Calculated properties

amorphous Ga2O3 containing an F_i defect, fluoride site at q = -1, F–Ga bond lengths 1.97, 2.26 and 2.32 Å, EF at the CBM, referenced to ½F2 by HISS (remark: a learned potential made the glass; not checked against measurements; one site in one model) → defect formation energy, q = -1 -4.00 eV